{"compound": "NH₂/NH-terminated amorphous Si₃N₄ (4.3 NH₂/nm², 4.3 NH/nm²)", "system": "reaction WF6 → WF5* + F* (opening one of the surface's Si-N bonds), 1.16 nm² supercell, gas pressure 10 Pa", "method": "transition-state theory on r2SCAN+rVV10", "remark": "this method missed its lab check on sticking probabilities; a higher saddle may lie on the way; an unconfirmed saddle; its edge-sharing tetrahedra may be unusually reactive; one patch of a glass that a learned potential made; the adsorbed molecule has a nearly broken bond; the product can fall back, so it assumes a further step that takes 1 s; the slab has a lower form; with estimated vibrations", "log10 of net reaction events per site per second at 150 °C, disregarding competing reactions": 4.2, "log10 of net reaction events per site per second at 250 °C, disregarding competing reactions": 2.6, "log10 of net reaction events per site per second at 350 °C, disregarding competing reactions": 0.2, "log10 of net reaction events per site per second at 450 °C, disregarding competing reactions": -1.5}
{"compound": "amorphous SiO2 with 4.1 OH per nm²", "system": "reaction O-[C3H9Si]* + MoO2Cl2 → O-MoO2Cl* + [C3H9Si]Cl at a full inhibitor layer of hexamethyldisilazane (bound by SiMe3(NHSiMe3) + H* → SiC3H9* + SiC3H11N; 2.8 per nm²), less one molecule per cell,, 1.45 nm² cell, gas at 10 Pa", "method": "transition-state theory on ωB97M-V//r2SCAN+rVV10", "remark": "not checked against measurements; one patch of a glass that a learned potential made; the slab has a lower form; with estimated vibrations", "log10 of net reaction events per site per second at 250 °C, disregarding competing reactions": -8.4, "log10 of net reaction events per site per second at 400 °C, disregarding competing reactions": -6.6, "log10 of net reaction events per site per second at 550 °C, disregarding competing reactions": -5.4}
{"compound": "clean (0001) surface of ruthenium", "system": "reaction Hf(MeCp)2Me(OMe) → C14H19HfO* + H* (by C-H scission; Hf(MeCp)2Me(OMe) = methoxo(methyl)bis(methylcyclopentadienyl)hafnium) at a full inhibitor layer of pyridine (bound by pyridine → pyridine*; 2.5 per nm²), less one molecule per cell,, 1.57 nm² supercell, gas pressure 10 Pa", "method": "transition-state theory on rev-vdW-DF2//r2SCAN+rVV10", "remark": "not checked against measurements; an unconfirmed saddle; assumes that the H is carried off; with estimated vibrations", "log10 of net reaction events per site per second at 150 °C, disregarding competing reactions": 4.1, "log10 of net reaction events per site per second at 250 °C, disregarding competing reactions": 4.1, "log10 of net reaction events per site per second at 350 °C, disregarding competing reactions": 3.8}
{"compound": "amorphous Al₂O₃ with 7.2 OH per 100 Å² of surface", "system": "reaction O-H* + hexyne → O-(hexyne·H)* (hexyne = 3-hexyne), 1.11 nm² supercell, gas pressure 10 Pa", "method": "transition-state theory on r2SCAN+rVV10", "remark": "this method missed its lab check on sticking probabilities; a lower path may exist; includes a surface proton's move; one patch of a glass that a learned potential made; the product can fall back, so it assumes a further step that takes 1 s; the slab has a lower form", "log10 of net reaction events per site per second at 150 °C, disregarding competing reactions": -12.0, "log10 of net reaction events per site per second at 250 °C, disregarding competing reactions": -10.2, "log10 of net reaction events per site per second at 350 °C, disregarding competing reactions": -10.6, "log10 of net reaction events per site per second at 450 °C, disregarding competing reactions": -11.2}
{"compound": "bare W(110)", "system": "reaction [S]* + Hf(OtBu)4 → OtBu* + [S]Hf(OtBu)3* (Hf(OtBu)4 = tetrakis(tert-butoxo)hafnium) at a full inhibitor layer of butanethiol (bound by BuSH → C4H9* + S* + ½ H2; 2.7 per nm²), less one molecule per cell,, 1.48 nm² cell, gas at 10 Pa", "method": "transition-state theory on rev-vdW-DF2//r2SCAN+rVV10", "remark": "not checked against measurements; from a constrained structure, not a true saddle; the product can fall back, so it assumes a further step that takes 1 s; the separated products may be too high; with estimated vibrations", "log10 of net reaction events per site per second at 150 °C, disregarding competing reactions": -18.8, "log10 of net reaction events per site per second at 250 °C, disregarding competing reactions": -19.3, "log10 of net reaction events per site per second at 350 °C, disregarding competing reactions": -19.7}
{"compound": "amorphous HfO₂ with 6.7 OH per 100 Å² of surface", "system": "reaction O-[C4H12NSi]* + HfCp(OMe)3 → O-Hf(C5H5)(OMe)2* + [C4H12NSi]OMe (HfCp(OMe)3 = (cyclopentadienyl)trimethoxohafnium) at a full inhibitor layer of bis(dimethylamino)dimethylsilane (bound by SiMe2(NMe2)2 + H* → SiC4H12N* + C2H7N; 1.7 per nm²), less one molecule per cell,, 1.19 nm² supercell, gas pressure 10 Pa", "method": "transition-state theory on HSE06-D3(BJ)//r2SCAN+rVV10", "remark": "not checked against measurements; one patch of a glass that a learned potential made; with estimated vibrations", "log10 of net reaction events per site per second at 150 °C, disregarding competing reactions": -11.8, "log10 of net reaction events per site per second at 250 °C, disregarding competing reactions": -8.2, "log10 of net reaction events per site per second at 350 °C, disregarding competing reactions": -8.0}